The point defect Ag_Ti in NiAs-type titanium monosulfide (1 in every 18 substituted) was studied in HSE, where its substitutional energy equals 3.7 eV.
The point defect Fe_Si in Cu2HgSiSe4 [No. 31] (1 in every 4 substituted) was studied in PET-OMat-S (machine-learned potential), where its substitutional energy equals 1.0 eV.
Within SCAN+rVV10, a sheet of TlHCl2 [P21/m] (3 layers) is found to have a calculated minimum direct band gap of 3.693 eV.
The (110) surface of La2Rh2Ga [Cmce] (7.6 Å film) was studied in r²SCAN, where its density of states within about 0.2 eV of the Fermi energy equals 0.796 states/eV per atom.
Within rev-vdW-DF2, a two-dimensional crystal of Mg2Al2Se5 [No. 164] (2 monolayers) is found to have an ionization energy of 5.1 eV.
The neutral point defect Au_i in YAu2Al3 [No. 191] (54-atom supercell, elemental reference states) was studied in r²SCAN, where its formation energy equals -0.2 eV.
Within HSE, Rh3Pt7(100) [No. 12] (20.6 Å slab) is found to have a workfunction of 4.9 eV.
The neutral point defect V_Ca in Rb2SrCaAs2 [No. 115] (24-atom supercell, elemental reference states) was studied in SevenNet-0+D3(BJ) (machine-learned potential), where its formation energy equals 2.4 eV.